Simulation summary

MS2 predicts that Ga3Al2As3Sb2 (space group I-4m2) has a calculated band gap of 0.56 eV.